Calculations on tetragonal Cu2CdGeSe4(001)/monoclinic Li3TaO4(001) with r²SCAN+rVV10 with HSE06 band edges yield a VBM of the film relative to the substrate of 2.50 eV and a CBM of the film relative to the substrate of -2.83 eV.